Computed values

Crystal  Space group  Case  Functional  Remark  Result
a free-standing (111) film of 4 cation layers cut from polar orthorhombic (Pca21) Hf0.5Zr0.5O2  -  polar axis c, Hf and Zr in alternate planes, 1×2 cell, with 1 × (O²⁻ added on the positive face and O²⁻ taken off on the negative face) per 91 Å² cell  r²SCAN+rVV10  not checked against measurements  surface formation energy (mean of both faces) 1.6 J/m^2; energy above the bulk monoclinic (P21/c) polymorph 605.4 meV per cation; energy of the parent bulk crystal relative to the bulk monoclinic (P21/c) phase 38.7 meV per cation; E(film with charges on its faces) − E(bare film), per charge pair -0.333 eV; vacuum level difference between the polar faces (positive minus negative) 0.18 eV; ionization potential change ΔI compared with the bare slab (bulk valence band top to vacuum level, both faces averaged) -0.07 eV
a free-standing (010) film of 6 cation layers cut from polar orthorhombic (Pca21) ZrO2  -  polar axis c, with 1 × (O added as a peroxide) on each face per 27 Å² cell  LDA on r²SCAN+rVV10 geometries  not checked against measurements  surface formation energy (mean of both faces, relative to the crystal and free O2 at 0 K) 1.9 J/m^2; total energy referenced to the bulk monoclinic (P21/c) crystal and isolated O<sub>2</sub> molecules at T = 0 K 574.4 meV per cation; energy of the parent bulk crystal relative to the bulk monoclinic (P21/c) phase 40.1 meV per cation; chemisorption energy per O from O<sub>2</sub> as a peroxo species on the bare film (negative when favoured) -0.023 eV; magnitude of the vacuum potential step across the slab 0.00 eV
a free-standing (001) film of 12 cation layers cut from polar orthorhombic (Pca21) HfO2  -  polar axis c, with 1 × (F⁻ added on the positive face and O replaced by F on the negative face) per 26 Å² cell  PBEsol on r²SCAN+rVV10 geometries  not checked against measurements  surface formation energy (mean of both faces, relative to the crystal and free HF and H2O at 0 K) 1.1 J/m^2; energy above the monoclinic bulk (space group P21/c), with HF and H<sub>2</sub>O referenced to the free molecules at 0 K 212.3 meV per cation; energy of the parent bulk crystal relative to the bulk monoclinic (P21/c) phase 60.0 meV per cation; vacuum level difference between the polar faces (positive minus negative) -0.42 eV
orthorhombic IrSi  Pnma  (100) surface, outer planes as cut: Si/Ir2/Si/Si at depths of 0.0/1.0/2.0/2.8 Å, axes: 5.6 × 3.3 × 6.3 Å  RPBE//rev-vdW-DF2  not checked against measurements  surface formation energy 2.3 J/m^2
tetragonal Al<sub>3</sub>Ta  I4/mmm  (211) surface, outer planes as cut: Al/Ta/Al/Al at depths of 0.0/0.4/0.8/1.3 Å, axes: 3.8 × 3.8 × 8.6 Å  r²SCAN+rVV10//rev-vdW-DF2  not checked against measurements  surface formation energy (at mid-range chemical potentials) 2.5 J/m^2
tetragonal ZrAl<sub>3</sub>  I4/mmm  (101) surface, outer planes as cut: Al/Al/Al/Al at depths of 0.0/0.5/1.0/1.5 Å, number 2 by rising energy of 2 such terminations, which differ deeper down, axes: 4.0 × 4.0 × 17.3 Å  rev-vdW-DF2  not checked against measurements  surface formation energy (at mid-range chemical potentials) 1.8 J/m^2; surface formation energy (Al-poor limit) 1.9 J/m^2; surface formation energy (Al-rich limit) 1.6 J/m^2
orthorhombic HfSi  Pnma  (101) surface, outer planes as cut: Hf/HfSi/Si/Si at depths of 0.0/1.1/1.5/2.3 Å, axes: 6.9 × 3.8 × 5.2 Å  r²SCAN+rVV10//rev-vdW-DF2  not checked against measurements  surface formation energy 2.8 J/m^2
a free-standing (10-10) film of 7 cation layers cut from wurtzite (P63mc) GaN  -  bare  one-shot HSE06 on r²SCAN+rVV10 orbitals and geometries  not checked against measurements  surface formation energy (mean of both faces) 1.8 J/m^2; energy referenced to the bulk hexagonal wurtzite (P63mc) crystal 264.1 meV per cation
hexagonal Ru  P6<sub>3</sub>/mmc  (10-12) surface, unreconstructed, terrace ending in a close pair of planes, vicinal to (10-11), second lowest-energy edge termination in PBEsol, whose least coordinated atom is Ru with 7 neighbours  RPBE on rescaled PBEsol geometries  not checked against measurements  surface formation energy 2.9 J/m^2